formula; space group; theory; result; observed
K₂NbO₆Ta; R3m; r2SCAN; "density 5.79 g/cm³; energy above competing phases 3 meV/atom; cohesive energy 6.16 eV/atom"; -
Cl₆Cs₂Po; P3̄m1; r2SCAN+rVV10; "density 4.01 g/cm³; energy above competing phases -87 meV/atom; cohesive energy 3.02 eV/atom"; Cl6Cs2Po (face-centered cubic, Fm-3m): density 3.82 g/cm³
LaRh₃Si₂; P6/mmm; r2SCAN; "density 8.40 g/cm³; cohesive energy 6.01 eV/atom; states at Fermi level 0.23 per eV per atom"; -
Pa₂Ru₂Sn; Cmmm; r2SCAN; "density 11.97 g/cm³; energy above competing phases -32 meV/atom; cohesive energy 6.35 eV/atom; states at Fermi level 0.76 per eV per atom"; -